Calculated properties

MACE-MPA-0 (machine-learned potential) predicts that the (11-20) surface of CaInAlO4 (R3m) (5.1 Å film) has a surface formation energy of 0.75 J/m^2.
GGA-PBEsol predicts that Cd6SeTe5 (Cm) has a heat of formation of -0.40 eV per atom.
rSCAN gives trigonal ScGe₂SbSe₅ (P3m1) a hole effective mass mh* harmonically averaged over directions of 0.459 m_e.
AM05 predicts that trigonal ordered SnS₁.₅Te₀.₅ (P3m1) has a mean density of states in a window of roughly ±0.4 eV centred on EF of 0.253 states/eV per atom.
GGA-PBEsol predicts that L12 TiPt₃ has a heat of formation of -0.89 eV per atom.
HSE06@PBE gives the (001) surface of rock-salt MgS (Fm-3m) (10.4 Å film) an electron affinity of 2.31 eV.
r2SCAN+rVV10 predicts that trigonal Ga₂NAs (P3m1) has a mean density of states in a window of roughly ±0.2 eV centred on EF of 0.122 states/eV per atom.
r2SCAN+D3(BJ) gives the (112̄0) face of wurtzite aluminium arsenide (8.0 Å film) a calculated electronic band gap of 1.99 eV. Measurements on bulk AlAs (zinc blende, F-43m) find a band gap of 2.2 eV (300 K).
GGA-PBE predicts that the (110) surface of Heusler Ni2MnSn (Fm-3m) (6.4 Å film) has a total magnetic moment per atom of 1.12 μ_B/atom.
GGA-PBEsol gives the (101̄0) face of trigonal ZrTaN₂ (P3̄m1) (10.4 Å film) a mean density of states in a window of roughly ±0.2 eV centred on EF of 0.469 states/eV per atom.
PBE0@PBE gives a 2D slab of monoclinic ordered Sn₀.₇₅Ge₀.₂₅S₂ (P2/m) (2 layers) a calculated electronic band gap of 2.70 eV.
GGA-PBE gives a 2D slab of ordered WTe₀.₂₅S₁.₇₅ (remark: doubtful) an IP of 5.52 eV.